Calculations on RbHgF3 [Pnma] with r2SCAN meta-GGA yield an ε_elec from r2SCAN of 2.78.